DFT results

rhombohedral W2BeCN2 (R3m) | DFT (r2SCAN) | energy of formation: -0.64 eV/atom
tetragonal GaTaO4 (gallium orthotantalate) (I4_1/a) | DFT (PBEsol) | energy of formation: -2.49 eV/atom
tetragonal Sc2SrO2 (P4/mmm) | DFT (r2SCAN) | energy of formation: -2.40 eV/atom
orthorhombic FeCsSiO4 (Pmc2_1) | DFT (r2SCAN) | energy of formation: -2.36 eV/atom
tetragonal Al5N4 (I-4) | DFT (r2SCAN) | energy of formation: -1.14 eV/atom
orthorhombic ZnAgBSe3 (Pna2_1) | r2SCAN+rVV10 | energy of formation: -0.35 eV/atom
monoclinic FeTlTe2 (P2_1/c) | r2SCAN+rVV10 | energy of formation: -0.17 eV/atom
cubic HfSc2Si3O11 (Pn-3) | DFT (r2SCAN) | energy of formation: -3.21 eV/atom